rock-salt GaN (#225) / GFN1-xTB (tight binding) / ΔE relative to the WZ phase 381.3 meV atom⁻¹
zinc-blende CdS (F-43m) / PBEsol+D3(BJ) (remark: doubtful: it includes the strain energy of another functional's geometry) / ΔE relative to the WZ phase 1.34 meV atom⁻¹
InN (#194) / rSCAN / ΔE relative to the WZ phase 360.6 meV atom⁻¹
AlN (#225) / DFT (PBEsol) / ΔE relative to the WZ phase 110.9 meV atom⁻¹
AlP (#187) / PET-OMat-S (machine-learned potential) / ΔE relative to the WZ phase 496.9 meV atom⁻¹